Within LAK on r2SCAN geometries, Ge:O (Fd-3m, 3.12 at.% substitutional, N_O = 1.4×10²¹ cm⁻³) (periodic array of neutral dopants, at the undoped r2SCAN lattice, site symmetry mm2, no spin-orbit coupling, conduction band edge taken at L) (remark: not checked against measurements; the host is distorted throughout the cell; another form is close in energy, and other methods may prefer it; its carriers are neither clearly free nor bound; the valence band edge is ill-defined) is found to have a calculated mean energy of the impurity band in the gap (above the valence band edge) of 0.29 eV, a calculated bottom of the impurity band in the gap (above the valence band edge) of -0.04 eV, a calculated top of the impurity band in the gap (above the valence band edge) of 0.76 eV, a filling of the impurity band in the gap of 1 %, a share on O of the impurity band in the gap of 3 % and a share on O's neighbors of the impurity band in the gap of 40 %.
Ba on Al's site in InAlP2 in P-4m2 was studied in DD-RSH-CAM (remark: a charge may not be stable; a further charge may be stable; this method missed its lab check), where its highest stable charge equals 2 e.
Within vdW-DF2, RuCp2 on bare IrO2(110) (adsorbed as the whole molecule, 0.83 per square nanometre) (remark: partly dissociated, with a bond stretched by over 18%; distant slab atoms move, so it may depend on the cell's size; the thin slab distorts) is found to have a shortest bond from adsorbate Ru to surface Ir of 2.52 Å.
A Cl atom (bonded to Ga; one of 2 alike) of intact adsorbed GaCl3 on Ru(0001)-(2×2) with 0.25 ML of O in hcp sites (adsorbed at an areal density of 0.99/nm²) was studied in r2SCAN on r2SCAN+rVV10 geometries (remark: at best metastable, as a reacted form is lower), where its Bader charge of Cl (ground state) equals -0.56 e, its Bader charge of Cl (with the core hole, counting its charge) equals 0.09 e and its adsorbate's gain of Bader electrons with the core hole (which overstates the charge transfer) equals 0.41.
Within r2SCAN, N on Si's site near the interface of pseudomorphic Si0.75Ge0.25 on Si(001) (3.1 Å from interface 1 on the Si0.75Ge0.25 side, site with 4 Si neighbors) (remark: one site in one model; the same calculation in HSE06 missed its lab check) is found to have an effective correlation energy U (charge 0) of 0.54 eV.
An O atom (bonded to 2 In and 2 Zn; 2.09 Å from the defect) at an O vacancy with one H 3.7 Å away (charge -1; as H on metal; the missing O was bonded to 2 In and 2 Zn; the metals nearest to the vacant site are Zn at 1.8 Å, In at 2.0 Å, Zn at 2.3 Å, In at 2.7 Å and In at 3.4 Å) in amorphous oxide with a metal composition of In:Ga:Zn = 5:1:6 was studied in r2SCAN (remark: not checked against measurements; a learned potential made the glass; it may ionize in a larger cell; metals trap two of the electrons, and in HSE06 such forms are almost never as stable as charge +1; without the cell's charged background, about 0.2 eV higher per unit of positive charge; with the core hole its sign may differ), where its initial-state O 1s binding-energy shift (relative to its element's mean in the defect-free film) equals -0.60 eV and its initial-state O 1s binding-energy shift (relative to the same atom without the defect) equals -0.44 eV.
An O atom (bonded to 1 H at 0.97 Å, 1 Si at 1.68 Å and 1 Al at 2.01 Å; bonded to the added H; 0.5 Å into the amorphous SiO2 from the interface) at an O vacancy with added 2 H (charge +4; 1.4 Å into the amorphous Al2O3 from the interface) in a stack of Al2O3 on SiO2 (both amorphous) was studied in r2SCAN ΔSCF on HSE06 geometries (remark: atoms' shifts narrowly missed their lab check; one small model of the interface; includes a wider rearrangement of the stack; an unsure alignment; the passivant doesn't stay bonded at the defect), where its core-level O 1s binding-energy shift (relative to the same atom without the defect) equals 3.81 eV.
Within PBEsol, diffusion of the pair of substitutional W and a vacancy on Ni sites along the (110) twin boundary in MnP-type NiSi (remark: not checked against measurements) is found to have a segregation energy from the same defect in bulk NiSi (negative if bound) of -0.93 eV.
A C atom (in C9H17N2Zr; bonded to 3 H and N; one of 4 alike) of reacted ZrCp(NMe2)3 (split into C9H17FN2Zr (with F from the slab, on F) and C2H6N (on Si)) on F-terminated Si(100)-(2×1) (one F per dimer atom) (adsorbed at an areal density of 0.85/nm²) was studied in r2SCAN+rVV10 (remark: other products may be lower), where its shortest bond length C-H equals 1.09 Å, its longest bond length C-H equals 1.10 Å, its bond length C-N equals 1.44 Å and its height above the adsorbate-free surface's top heavy atom equals 3.0 Å.
Within HSE06, the Sc–Ta complex (Sc_Hf–Ta_Hf) in monoclinic HfO2 (charge +1, spin 1/2, about C1 symmetry, nucleus: O with 2 Hf at 2.03 to 2.11 Å and 1 Sc at 2.05 Å, 2.77 Å from the atom with the most spin) is found to have a net p spin on the atom (in its PAW sphere) of 0.032 electrons.
The etch step (*O)SiF3 + SF4(g) → *OSF3 + SiF4(g) (SF4 breaking the last Si-O back bond; once the site has reacted with 1 HF) on geminal-silanol-terminated α-quartz SiO2(0001) (9.7 OH nm⁻²) (supercell cross-section 1.44 nm²) was studied in r2SCAN+rVV10, where its calculated gap of the thin slab with its surface states (before the step) equals 6.26 eV and its calculated gap of the thin slab with its surface states (after the step, with any gaseous product gone) equals 4.77 eV.
A S-for-P substitution (S_P) in ordered Ga0.75Al0.25P in #215 (ordered structure, atoms exchanged with the bulk elements) was studied in r2SCAN with HSE06 band edges (remark: not checked against measurements), where its formation energy with Fermi level in mid gap equals -0.21 eV and its most stable charge with Fermi level in mid gap equals 1 e.
Within TASK on r2SCAN geometries, Ce-doped α-Ga2O3 (R-3c) with 6.25% of the Ga sites substituted (2.6×10²¹ cm⁻³) (periodic dopants in charge state q = 0, undoped lattice parameters from r2SCAN, w/o SOC) (remark: not checked against measurements; dopant states pin the Fermi level, so the carrier count is an estimate; the valence band edge is ill-defined) is found to have a calculated mean energy of the majority-spin impurity band in the gap (above the valence band edge) of 0.22 eV, a calculated bottom of the majority-spin impurity band in the gap (above the valence band edge) of 0.03 eV, a calculated top of the majority-spin impurity band in the gap (above the valence band edge) of 0.33 eV, a filling of the majority-spin impurity band in the gap of 100 %, a share on Ce of the majority-spin impurity band in the gap of 7 % and a share on Ce's neighbors of the majority-spin impurity band in the gap of 47 %.
Within r2SCAN+rVV10//rev-vdW-DF2, the reaction O2* → 2 O* on Ir(111) precovered with 1.2 (Cp) per nm² (1.61 nm² cell) (remark: the same calculation in rev-vdW-DF2 missed its lab check on clean surfaces' barriers; the clean surface's cell may differ in width) is found to have an energy of the transition state less that on the clean surface, both relative to the gas of -0.05 eV.
Within rev-vdW-DF2, Ir in place of one Co atom 2.1 Å below the Al/Co-terminated CoAl(110) surface is found to have a height of Ir above the clean surface's top atoms of -2.11 Å, a displacement of Ir from the lattice site of 0.03 Å, a distance from Ir to the nearest Al of 2.50 Å, a distance from Ir to the nearest Co of 2.80 Å, a Bader charge of Ir of -2.83 e and a largest displacement of a host atom of 0.10 Å.
an O vacancy near the interface of amorphous HfO2 on monolayer WS2 (3.0 Å deep in the a-HfO2 layer measured from interface 2, bonded to 4 Hf) was studied in HSE06+D3(BJ) (remark: one site in one model; one charge is only metastable; a nearby site is lower; a lower state of another sort isn't counted; a lower structure may be missing; this method missed its lab check; includes rebonding), where its vertical level above valence band of monolayer WS2 (charge +1 to +2) equals 0.71 eV, its relaxation energy after the vertical transition (charge +1 to +2) equals 1.52 eV and its mass-weighted displacement ΔQ between the charge states (+2/+1) equals 10.3 amu^½ Å.
an N dangling bond plus added H (two Si back-bonds) near the Si3N4/GaN polar-face interfaces (interface 2, GaN (000-1) (N face)/amorphous Si3N4, d = 2.5 Å into the Si3N4) was studied in HISS (remark: one site in one model; a lower structure may be missing; not checked against measurements), where its passivation reaction energy (negative if exothermic) exchanging atoms with H2 molecules (Fermi level at mid-gap of GaN) equals -1.83 eV.
An Y-for-Zr substitution (Y_Zr) in baddeleyite (ZrO2) (charge 0, spin 1/2, about C1 symmetry, nucleus: O with 3 Zr at 2.05 to 2.16 Å, 2.7 Å from the atom with the most spin) was studied in PBEsol on HSE06 geometries (remark: a lower, rearranged state exists), where its isotropic ¹⁷O hyperfine coupling a equals -2.40 MHz, its axial ¹⁷O hyperfine coupling b (A∥ = a + 2b) equals -8.97 MHz, its quadrupole coupling eQVzz/h of ¹⁷O equals 0.01 MHz and its net spin on the atom (in its Voronoi cell) equals 0.057 electrons.
An O atom (bonded to 1 In and 2 Ga; 3.06 Å from the defect) at interstitial H (charge -1; as H on metal; nearest metals Ga at 1.8 Å, In at 2.1 Å, In at 2.4 Å, In at 3.3 Å and Ga at 3.5 Å) in amorphous ternary oxide containing indium and gallium in a mole ratio of 1 to 2 was studied in LAK on r2SCAN geometries (remark: such values missed their lab check; a learned potential made the glass; usually not the lowest form at this charge; includes a lasting rearrangement of the glass), where its quadrupole coupling C_Q of ¹⁷O equals 4.87 MHz.
Within r2SCAN, migration of the Cu interstitial in CaF2 in #225 (path: the lowest for long-range travel, charge +2) (remark: a rival form or path lies close; the supercell may bias an open shell's anisotropy; not checked against measurements) is found to have a migration barrier at a hydrostatic volume change of -1.5% of 2.160 eV, a migration barrier at a hydrostatic volume change of +1.5% of 1.960 eV, a migration barrier at -2% biaxial strain in the (001) plane in the most favourable orientation of 2.101 eV, a migration barrier at +2% biaxial strain in the (001) plane in the most favourable orientation of 1.768 eV, a migration barrier at -1% strain under uniaxial stress along [110] in the most favourable orientation of 2.067 eV and a migration barrier at +1% strain under uniaxial stress along [110] in the most favourable orientation of 2.030 eV.
The etch step (*Si)GeCl3 + Cl(g) → *Si• + GeCl4(g) (Cl• breaking the last Ge-Si back bond, from the Ge side; once the site has reacted with 2 Cl2) on Si0.5Ge0.5(100)-(2×1) with its dimer atoms each bearing one Cl (site with one Ge atom initially bonded to three Cl (2.17, 2.17, 2.17 Å) and one Si (2.52 Å), 1.22 nm² surface cell) was studied in transition-state theory on HSE06-D3(BJ)//r2SCAN+rVV10 with a CCSD(T) cluster correction (remark: this method missed its lab check on barriers; includes the strain of a crowded layer; one random arrangement of the alloy; semilocal DFT tends to lower or remove radicals' barriers; without the halogen atom's spin-orbit coupling), where its log10 of the rate of crossing the barrier in s⁻¹ (from the gas at 1 Torr, per free site, 25 °C) equals -4.2, its log10 of the rate of crossing the barrier in s⁻¹ (from the gas at 1 Torr, per free site, 250 °C) equals -0.6 and its log10 of the rate of crossing the barrier in s⁻¹ (from the gas at 1 Torr, per free site, 600 °C) equals 1.3.
Within r2SCAN+rVV10, an amorphous Si2N2O surface carrying 1.7 NH2, 3.4 OH and 3.4 NH per nm², with 3.4 HCl per nm² adsorbed (1.18 nm^2 surface supercell) (remark: a rebuilt layer, which a real surface needn't reach; from a provisional projection; one patch of a glass that a learned potential made; the starting surface has a lower form) is found to have a mean ICOHP of the intact back bonds to N, O before the modification (surface Si bonded to 2 Cl of the added atoms) of -8.08 eV and a mean ICOHP of the intact back bonds to N, O after the modification (surface Si bonded to 2 Cl of the added atoms) of -8.39 eV.
An ordered monolayer of the alcohol C4H10O (R-OH → RO* + H*, R = butyl, H* on a surface anion) on bare (10-10)-oriented AlN surface (2.59 molecules per square nanometre, with 2 in the computational cell) was studied in rev-vdW-DF2 (remark: this kind of calculation missed its lab check; such tilts were far too large), where its mean tilt of the tails from the surface normal equals 89 degrees.
Within PBE0-D3(BJ) on a saddle from the learned potential OrbMol-v2, the gas-phase oxidative addition Ru(Me-amd)2(CO) + CH4 → RuH(Me-amd)2(CH3)(CO) (Me-amd: N,N'-dimethylacetamidinate) (remark: not checked against measurements; DFT didn't confirm this saddle) is found to have a transition-state electronic energy relative to the separated reactants (singlet path, step 1 of 2) of 25.4 kJ/mol.